DFT results

[HSE06+D3(BJ)] NbSO (space group Pm) (remark: doubtful: the cell and its end members may not have kept one structure): mixing energy relative to NbO2 and NbS2 in the R3m structure = 19.51 meV atom⁻¹